Simulation summary

the β-NaFeO2-type MgSnN2(100) surface (8.9 Å thick film) was studied in PET-OMat-S (machine-learned potential), where its surface energy per unit area equals 1.5 J m⁻².
A neutral vacancy on the P sublattice (site 3 of 6) in AlB7P6As2 in P3m1 (48-site supercell, all Δμ = 0 relative to the elemental phases) was studied in HSE06 (remark: doubtful: it includes the strain energy of another functional's geometry), where its defect formation energy equals 6.1 eV.
Within MACE-MPA-0 (machine-learned potential), a substitutional Sb impurity at the Ge site (5-fold site) in Ca2Ir4ZnGe3 in C222 (1 of 9 replaced) is found to have a substitution energy E_sub of 0.6 eV.
Within optB88-vdW, the Ba4Sr3Ca2(010) surface in C2/m (6.7 Å thick film) is found to have a work function Φ of 2.6 eV.
AuAg6Zn2 in C2/m was studied in LDA (remark: doubtful), where its electronic DOS in a window of about ±0.2 eV centered on the Fermi energy equals 0.239 states/eV per atom.
Ba2PrSbO6 in R-3 was studied in HSE12s, where its largest single-site spin moment (m_max) equals 1.898 Bohr magnetons.
Within PBEsol, the Ag4Cu(001) surface in Cmcm (4.0 Å thick film) (remark: doubtful: the k-mesh, or the interpolation on it, may be too coarse) is found to have an electronic DOS in a window of about ±0.2 eV centered on the Fermi energy of 0.376 states/eV per atom.
A substitutional Pd impurity at the Ir site in rutile IrO2 (1 of 8 replaced) was studied in HSE06, where its electronic DOS in a window of about ±0.4 eV centered on the Fermi energy equals 0.343 states/eV per atom.
the ordered Ti2Ge0.5Si0.5(101) surface in P4/mcc (5.8 Å thick film) was studied in r²SCAN+SOC (remark: doubtful: it includes the strain energy of another functional's geometry), where its surface energy per unit area equals 2.1 J m⁻².
the SrCuBi(11-20) surface in P-6m2 (13.6 Å thick film) was studied in r2SCAN, where its surface energy per unit area equals 0.7 J m⁻².
Within B1WC, a substitutional Mg impurity at the Si site in HP3-SiS2 (1 of 8 replaced) is found to have a theoretical widest band gap in the vicinity of the Fermi level of 3.310 eV, a theoretical E_LUMO − E_HOMO of 0.000 eV, a total spin moment m_s of the cell of 2 Bohr magnetons and a largest single-site spin moment (m_max) of 0.226 Bohr magnetons.
Within DD-RSH-CAM, La substituting for Y in YRhZn4 in F-43m (1 in 4) is found to have a theoretical E_LUMO − E_HOMO of 0.181 eV.
A neutral C self-interstitial in YScCTe in P6_3mc (32-site supercell, all Δμ = 0 relative to the elemental phases) was studied in AM05 (remark: doubtful: it includes the strain energy of another functional's geometry), where its defect formation energy equals 0.3 eV.
Within LDA, RuZnO4 in P2/c is found to have an electronic DOS in a window of about ±0.4 eV centered on the Fermi energy of 0.632 states/eV per atom.
Within PET-OMAD-S (machine-learned potential), InGa4As3Sb2 in R3m (remark: without LO-TO splitting) is found to have a highest-frequency Γ mode without LO–TO splitting of 250 cm^-1.
Within HSE06, ordered W0.2Mo0.8Rh in P4/mmm is found to have a formation energy per atom of -0.2 eV/atom.
Within PBEsol, Ba2SeH2 in P-3m1 is found to have a mean atomic volume of 26 Å3/atom.
LaScP2 in R-3m was studied in WC, where its electronic DOS in a window of about ±0.2 eV centered on the Fermi energy equals 0.146 states/eV per atom.
In12Ga3Si2N13 in P1 (near pair) was studied in PET-OMat-S (machine-learned potential), where its E_int of the pair (< 0 for attraction) equals -2.301 eV.
Zr4TaS10 in C2/m was studied in LDA (remark: doubtful: it includes the strain energy of another functional's geometry), where its formation energy per atom equals -1.7 eV/atom.
Within r²SCAN+SOC, Sr5InAl8 in R-3m is found to have an electronic DOS in a window of about ±0.4 eV centered on the Fermi energy of 0.416 states/eV per atom.
Mg3YSc3 in P6_3/m was studied in LDA, where its electronic DOS in a window of about ±0.4 eV centered on the Fermi energy equals 1.419 states/eV per atom.
the In3Te(001) surface in Pnma (16.1 Å thick film) was studied in PBEsol, where its work function Φ equals 4.0 eV.
Within PBEsol, Sc3AsTe3 in P21/m is found to have a mean atomic volume of 26 Å3/atom.
Mg3Zn2SSe4 in C2 was studied in PET-MAD-S 1.6 (machine-learned potential), where its bulk modulus equals 55 GPa.
A thin film exposing the (001) face of Fe2Co (≈12-Å-thick layer, film plane {110} in the underlying cubic frame, outermost Fe exchanged for Ru) was studied in PBEsol, where its electronic DOS in a window of about ±0.2 eV centered on the Fermi energy equals 1.441 states/eV per atom, its spin polarization near the Fermi level equals -27.21 % and its largest single-site spin moment (m_max) equals 2.403 Bohr magnetons.
A substitutional Te impurity at the Si site in Al2SiO5 in Pnnm (1 of 4 replaced) was studied in PBEsol, where its substitution energy E_sub equals 7.6 eV.
the MoPt5(010) surface in Cmmm (11.8 Å thick film) was studied in mBEEF, where its theoretical bandgap equals 0.0 eV.
the Sc3CoAg2(010) surface in Cmmm (20.5 Å thick film) was studied in HSE12s, where its theoretical bandgap equals 0.0 eV.
ScAuGa in P31m was studied in OFR2, where its electronic DOS in a window of about ±0.4 eV centered on the Fermi energy equals 0.324 states/eV per atom.
The (100) surface of Y2CuSe in Cmcm (7.7 Å film) was studied in HSE06 (remark: doubtful: it includes the strain energy of another functional's geometry), where its surface energy per unit area equals 1.2 J m⁻².
Within r2SCAN, a thin film exposing the (110) face of ZrRhCuIn (~9 Å thick, outermost Cu replaced by Ag) is found to have a work function Φ of 4.1 eV.